gaseous SnMe3(GeH3), name: (germyl)trimethyltin; ωB97M-V//ωB97X-D3(BJ) (remark: not checked against measurements; the ion is at best metastable); adiabatic electron affinity: -0.13 eV; anion vertical detachment energy: 1.16 eV
amorphous gallium zinc oxide (1:1 Ga:Zn) with one O replaced by N, at an O site originally bonded to Ga at 1.83 Å, Ga at 1.88 Å, Zn at 1.99 Å; HSE06 (remark: a learned potential made the glass; not checked against measurements, and a related check on crystals missed; the RPA puts such levels lower in energy; one site in one model); transition level below conduction band (+1/-1): 1.29 eV
gas-phase ion-pair formation e⁻ + SnMe(OMe) → SnMe⁺ + OCH3⁻ + e⁻; B2GP-PLYP-D3(BJ)//ωB97X-D3(BJ) (remark: not checked against measurements); thermochemical threshold energy at 0 K: 8.64 eV
(101) face of alpha-cristobalite SiO2 carrying 4.9 hydroxyls per square nanometre as single silanols, surface O atom (bonded to H and Si, and to Ge of the adsorbate; donating an H bond to O; level with the adsorbate-free surface's top heavy atom) beside intact adsorbed GeF4, coverage 0.61 per nm²; r2SCAN+rVV10 (remark: at best metastable, as a reacted form is lower); bond length O-H: 0.97 Å; bond length O-Si: 1.67 Å; bond length O-Ge (to the adsorbate): 2.14 Å; hydrogen-bond length from H to its acceptor (donated to O): 2.23 Å
unpassivated Si(111)-2×2 surface with silicon adatoms, neutral Sb atom on Si's site, 1.54 nm² cell; HSE06-D3(BJ)//r2SCAN+rVV10 (remark: r2SCAN+rVV10 missed its lab check); segregation energy from the sixth atomic layer to an adatom's place (negative if favourable): -1.38 eV; segregation energy from the sixth atomic layer to the top atomic layer (a site that bears an adatom) (negative if favourable): -0.93 eV; segregation energy from the sixth atomic layer to the top atomic layer (a threefold site) (negative if favourable): -1.44 eV; segregation energy from the sixth atomic layer to the second atomic layer (negative if favourable): -0.62 eV; segregation energy from the sixth atomic layer to the third atomic layer (negative if favourable): -0.26 eV
InGaZnO4 quenched into the amorphous state at 3 K ps⁻¹, O atom (bonded to 3 Ga; 3.00 Å from the defect) at an O vacancy holding one H (charge +1; as H on metal; the missing O was bonded to 2 In, 1 Ga and 1 Zn; nearest metals In at 2.1 Å, Zn at 2.2 Å, Ga at 2.2 Å, In at 2.8 Å and Ga at 3.3 Å); LAK on r2SCAN geometries (remark: such values missed their lab check; a learned potential made the glass; includes a lasting rearrangement of the glass); quadrupole coupling C_Q of ¹⁷O: 3.31 MHz
bare GaN(10-10), etch step CHF3(g) → CF2 (near the surface, with no covalent bond to it) + F (on 1 Ga) + H (on 1 N) (CHF3 breaking its C-F bond), 0.99 nm² cell; r2SCAN+rVV10 (remark: charges from the smooth valence density); total Bader charge of the atoms that came from the gas (at the transition state): -0.16 e; total Bader charge of the atoms that came from the gas (with the products adsorbed): -0.24 e
bare Mo(110), reaction Mo(PhEt)2 → C16H19Mo* + H* (by C-H scission; Mo(PhEt)2 = bis(ethylbenzene)molybdenum) at a full inhibitor layer of pyridine (bound by pyridine → C5H4N* + ½ H2; 4.6 per nm²), 1.54 nm² cell; rev-vdW-DF2//r2SCAN+rVV10 (remark: not checked against measurements); activation barrier (from the adsorbed state): 2.01 eV
clean (111) facet of Cu, reaction [C6H5N]H* + SiH3(NiPr2) → [C6H5N]SiH3* + HNiPr2 (SiH3(NiPr2) = (diisopropylamino)silane) at a full inhibitor layer of aniline (bound by aniline → C6H6N* + ½ H2; 5.4 per nm²), 1.48 nm² cell, gas at 10 Pa; transition-state theory on rev-vdW-DF2//r2SCAN+rVV10 (remark: not checked against measurements; from a constrained structure, not a true saddle; with estimated vibrations); log10 of the rate constant of the reaction from the adsorbed state in s⁻¹ (250 °C): -49.2
zinc-blende GaAs (F-43m), interstitial Al; r2SCAN; distance from the Al atom to its nearest neighbour, As (charge +3): 2.45 Å
Σ41 (910)[001] symmetric tilt grain boundary in fcc Rh; r2SCAN (remark: not checked against measurements); work of separation: 4.00 J/m²
Y-substituted wurtzite Al0.75Sc0.25N (16.7% cation-site substitution), (0001) film at -1% biaxial strain, one quasi-random Al28Sc12Y8N48 cell; r2SCAN (remark: not checked against measurements); lattice constant a: 3.321 Å; lattice constant c: 5.143 Å